Computed values

At the MACE-MPA-0 (machine-learned potential) level, Ga6PN5 (Cm) shows a bulk modulus of 47 GPa.

At the PBE0 level, Mg5ZnO6 (C2/m) shows a calculated widest gap near the Fermi level of 6.364 eV and a calculated gap between filled and empty levels of 6.364 eV.

At the SevenNet-0+D3(BJ) (machine-learned potential) level, a two-dimensional crystal of TiSn2S3Se3 (R3) (N = 3 layers) shows a cleavage energy of 0.39 J/m2.

At the r2SCAN level, the (1 1 0) surface of Hf3TiC2N2 (P4mm) (4.5 Å thick) shows a density of states within about 0.2 eV of the Fermi level of 0.321 states/eV per atom.

At the PBEsol level, YSc4N5 (I4/m) shows a volume of 11.8 Å³/atom.

At the r2SCAN level, a (001)-cut slab of CoAl2 (thickness of about 8 Å, with substitution of the outermost Al by Ga) shows a magnetic moment of 0.43 μB/atom.

According to PET-OMat-S (machine-learned potential), Nb2GeS (Imm2) has a lowest optical phonon at the zone centre (negative if imaginary) of 136.2 cm⁻¹.

At the LDA level, a neutral bromine-on-lead antisite defect (site 2 of 3) in PbBr2 (P3m1) (bromine-rich, 36 atoms/cell) (remark: doubtful: it includes the strain energy of another functional's geometry) shows a formation energy of -0.33 eV.

According to PBEsol, arsenic at the carbon position (site 3 of 5) in TaSi4C5 (P3m1) (1 in every 20 substituted) has a density of states within about 0.4 eV of the Fermi level of 0.165 states/eV per atom.

According to MACE-MPA-0 (machine-learned potential), the (1 1 0) surface of argutite (GeO2) (9.4 Å thick) has a surface energy of 1.01 J/m2.

According to MACE-MPA-0+D3(BJ) (machine-learned potential), the (11-20) surface of CdMnSe2 (R3m) (4.3 Å thick) has a surface energy of 0.51 J/m2.

According to r2SCAN+D3(BJ), a neutral selenium monovacancy (site 5 of 6) in NbW3S2Se6 (P3m1) (36-atom simulation cell, with respect to the elemental phases) has a formation energy of 3.47 eV.